First-principles data

| formula | system | functional | remark | result |
|---|---|---|---|---|
| bare TiN(100) following oxygen adsorption, 16.8 × 10¹⁴ cm⁻² O added | 0.71 nm² supercell | rev-vdW-DF2//r2SCAN+rVV10 | a rebuilt layer, which a real surface needn't reach; the slab may be too thin | work function 4.75 eV; change in work function from the unmodified surface 1.56 eV |
| low-density non-crystalline InGaZnO₄ (mass density 4.75 g/cm³) | O atom (bonded to 1 In, 1 Ga and 1 Zn at 1.82 to 2.11 Å), defect-free, melt-quenched sample 2 | HSE06 on r2SCAN geometries | such values missed their lab check; a learned potential made the glass | quadrupole coupling C_Q of ¹⁷O 5.80 MHz |
| gaseous GeF3Cl | name: chlorotrifluorogermane | binary-encounter-Bethe (BEB) theory on Hartree-Fock orbitals with an ωB97M-V threshold | not checked against measurements | electron energy at the peak of the ionization cross section 100 eV |
| elementary step Mo(NH₃)F₄* → Mo(NH₂)F₄* + H* on β-Mo₂N(001) (Mo/N termination) | - | optB88-vdW//rev-vdW-DF2 | the same calculation in rev-vdW-DF2 missed its lab check | activation barrier from the adsorbed reactant 1.10 eV |